crystal & symmetry & case & theory & result \\
\hline
hexagonal BaSc$_{2}$Zr & P$\bar{6}$m2 & cell parameters taken from BaY$_{2}$Zr & DFT-PBEsol & nearest-neighbor distance averaged over all atoms 3.259 Å; Sc-site bond length averaged over the 12 nearest neighbours 3.565 Å \\
LaNdSe$_{6}$ & - & two-dimensional structure & DFT-PBEsol & nearest-neighbor distance averaged over all atoms 2.865 Å; thickness excluding van der Waals radii 8.754 Å; unit-cell edge length a 3.959 Å; average distance from the Se site to its first coordination shell 2.921 Å \\